First-principles data

| compound | symmetry | theory | (ρλ)_max (worst transport axis) [×10⁻¹⁶ Ω m²] |
|---|---|---|---|
| Au5Ge2Sb2 | C2/m, #12 | r²SCAN | 26.8 |